Simulation summary

CsSnSb [C2/m] | PET-MAD-S 1.6 (machine-learned potential) | bulk modulus K: 14 GPa